Calculated properties

MgCdZnSeS2 in C2 was studied in optB88-vdW (remark: doubtful: it includes the strain energy of another functional's geometry), where its mixing energy relative to MgCdZnS3 and MgCdZnSe3 in the Imm2 structure equals 0.769 meV/atom.